LaPdSn [P63/mmc]
functional: PET-MAD-S 1.6 (machine-learned potential)
remark: doubtful: it relaxed to a cell whose proportions differ from the given one's by over 8%
volume: 26 Å³/atom